Simulation summary

- Cl_W at the (103)[010] symmetric tilt grain boundary in C11b WSi2, substitutional at a W site 0.2 Å from the GB plane, one solute per 1.00 nm²: r²SCAN (remark: not checked against measurements) solute segregation energy, referenced to a substitutional site in bulk WSi2 (negative values favour segregation) -0.36 eV
- As substituting for Si at the coincidence interface of tetragonal WSi2(110) with Ti-terminated TiN(111), substituting on the most open Si site, one solute atom per 0.71 nm², matched at 4:9 surface cells, rotated by 0.2°, TiN strained by 1.2% and 0.4%: r²SCAN (remark: not checked against measurements; an idealized interface, with no sites tried inside the TiN) solute segregation energy, referenced to a substitutional site in bulk WSi2 (negative values favour segregation) -0.51 eV